{"compound": "BaSrPtGa", "space_group": "R3m", "method": "LDA", "remark": "doubtful: it relaxed to a cell whose proportions differ from the given one's by over 8%", "near-Fermi-level density of states (DOS, window half-width ≈ 0.2 eV) [states/eV per atom]": 0.809, "⟨v_F⟩ [10⁵ m/s]": 3.687}
{"compound": "TiTa2", "space_group": "I4/mmm", "system": "on the lattice of TiV2", "method": "PBEsol", "remark": "doubtful", "300 K lattice-scattering resistivity in the basal plane [micro-ohm cm]": 27.72, "phonon contribution to the c-axis resistivity at room temperature [micro-ohm cm]": 39.63, "EPC constant λ": 2.057, "electron MFP at room temperature [nm]": 1.405}